| crystal | symmetry | system | functional | remark | result | lab value |
|---|---|---|---|---|---|---|
| FrAg₂CuTe₂ | C2/m, monoclinic | - | HSE06 hybrid DFT | doubtful: it relaxed to a cell whose proportions differ from the given one's by over 8% | volume 41 Å³ per atom | - |
| MnPd₃Pt₂ | C2, monoclinic | - | BLYP | not the ground state | electronic density of states near the Fermi level (within about 0.4 eV) 1.083 states/eV per atom; spin polarization near EF 20.29 %; largest atomic spin magnetic moment 3.855 μB | - |
| YCoF5 | C2/c | neutral Co-on-Y antisite, 28-atom cell | DFT-LDA | - | total spin moment per cell 16 μB; largest atomic spin magnetic moment 2.778 μB | - |
| Cs₆Fe₂O₅ | Cm, monoclinic | - | r2SCAN meta-GGA | - | largest atomic spin magnetic moment 3.248 μB | - |
| Nb₃Si₂ | P4/mbm, tetragonal | Zr(Nb) center (6-fold site), 1 out of 18 | MACE-MPA-0 (machine-learned potential) | - | energy of substitution -0.4 eV | - |
| Ba₂MgS₂I₂ | I4/mmm, tetragonal | - | DFT (PBEsol) | - | elastic constant C33 54.48 GPa; elastic constant C44 13.82 GPa; Poisson's ratio (Hill) 0.266; longitudinal wave speed cL in a polycrystal 3.622 km s⁻¹; transverse wave speed cT in a polycrystalline solid 2.046 km s⁻¹; Debye temperature from elastic constants 216.5 K | - |
| Cu2CdSiSe4 | Pmn21 | Hg substituting for Cd, 1 in 4 | HSE06 hybrid DFT | doubtful: it includes the strain energy of another functional's geometry | energy of substitution 0.9 eV | - |
| Ti₂Pd₂Au₂InAl | P4̄m2, tetragonal | - | DFT (PBEsol) | - | electronic density of states near the Fermi level (within about 0.4 eV) 0.601 states/eV per atom | - |
| Ga6In2As7Sb | Cm | - | HSE06 hybrid DFT | - | density 5.389 g/cc; mean NN distance 2.494 Å; a-axis lattice constant 13.55 Å; b-axis lattice constant 8.243 Å; c 7.143 Å; β (conventional cell) 90.11 degrees | - |
| InGa₂P₃ | P3m1, trigonal | neutral V(Ga) center (site 3 of 4), 36-atom simulation cell | r2SCANh | doubtful | theoretical max. energy gap near EF 0.644 eV; total spin moment per cell 0.500 μB; largest atomic spin magnetic moment 0.064 μB | - |
| Ir2RhAl4 | P2/m | - | DFT (PBEsol) | - | volume 15 Å³ per atom | - |
| Y₃Sc₂GaN₆ | Cm, monoclinic | P(N) center (next to 2 Ga, 3 Sc and 1 Y), 1 out of 18 | DFT (PBEsol) | - | energy of substitution 0.6 eV | - |
| rocksalt TiC | - | Ce(Ti) center, 1 out of 16 | r2SCAN meta-GGA | - | electronic density of states near the Fermi level (within about 0.4 eV) 0.169 states/eV per atom | - |
| Li2PtBr6 | P-31m | sheet, 2 layers | rVV10 | - | theoretical Eg^dir 1.602 eV | - |
| Ga₅N₃Se₂S | Pmm2, orthorhombic | - | DFT (PBEsol) | - | R at 589 nm 27.54 %; n(589 nm) 3.160; extinction coefficient k at 589 nm 0.373; n(193 nm) 2.136; extinction coefficient k at 193 nm 2.236 | - |
| Sc₆TeO₁₂ (101̄1) surface | R3̄, rhombohedral | 11.8-Å-thick slab | r2SCAN meta-GGA | - | theoretical Eg^dir 3.542 eV | - |
| HfTiSe3Te | P21/m | neutral Te-on-Hf antisite, 24-atom cell | HSE06+D3(BJ) | - | electronic density of states near the Fermi level (within about 0.4 eV) 0.192 states/eV per atom | - |
| Ba₂Cu₄Zn₅ (100) surface | C2/m, monoclinic | 15.3-Å-thick slab | SevenNet-l3i5 (machine-learned potential) | - | specific surface energy 0.8 J/m^2 | - |
| Mg₃ZnIn₂ | P4/mmm, tetragonal | neutral Mg(In) center, 24-atom simulation cell | BLYP | - | electronic density of states near the Fermi level (within about 0.4 eV) 0.389 states/eV per atom | - |
| K₂Y₂Si₂SeS₇ | P1, triclinic | - | DFT (PBEsol) | - | ΔH_mix relative to KYSiS₄ (P21) and KYSiSe₄ (P21) 1.945 meV/atom | - |
| ScW (001) surface | P4/nmm, tetragonal | 15.0-Å-thick slab | HSE06 hybrid DFT | - | work function φ 3.0 eV | - |
| CaSc4Ga5 | P4/mmm | - | DFT (PBEsol) | - | minimum optical phonon frequency ω_min at the Γ point (imaginary modes negative) 66.31 cm-1 | - |
| MgCdZnTe3 | Imm2 | (010) surface, 6.7 Å film | HSE06 hybrid DFT | - | theoretical band gap Eg 2.6 eV | - |
| B2 TiRu | Pm-3m | Au substituting for Ru, 1 in 16 | HSE12 | - | electronic density of states near the Fermi level (within about 0.4 eV) 0.262 states/eV per atom | - |
| MgIrCoAl | F-43m | (110) surface, 8.4 Å film | r2SCAN meta-GGA | doubtful: it includes the strain energy of another functional's geometry | specific surface energy 1.8 J/m^2 | - |
| In2SSe2 | C2/m | sheet, 2 layers | rVV10 | - | CBM effective mass 0.14 mₑ | - |
| In₃GaSe₃S | - | Pb(Ga) center in a sheet, 1 out of 4 | DFT-LDA | - | work function φ 5.3 eV | - |
| WPtNi (100) surface | I4mm, tetragonal | 5.4-Å-thick slab | r2SCAN meta-GGA | - | mean NN distance 2.499 Å; film thickness measured between the outermost atomic centers 3.990 Å; shortest interatomic distance 2.387 Å | - |
| zincblende CdSe | F4̄3m, cubic | Ru(Cd) center, 1 out of 16 | DFT (PBEsol) | - | energy of substitution 3.3 eV | - |
| Ti₄Rh₅Cu | P4/mmm, tetragonal | Ni(Cu) center, 1 out of 4 | DFT (PBEsol) | - | energy of substitution 0.3 eV | - |
| Ir₂NiGa | Fm3̄m, cubic | - | SCAN+rVV10 | - | electronic density of states near the Fermi level (within about 0.4 eV) 0.673 states/eV per atom; spin polarization near EF -50.67 %; largest atomic spin magnetic moment 1.107 μB | - |
| 2H-WTe₂ | - | - | PBE0@PBE | - | theoretical band gap Eg 1.9 eV | WTe2 (1T', 6-layer polytype): band gap = 0.06 eV (quantum spin Hall monolayer on bilayer graphene/6H-SiC, ARPES) |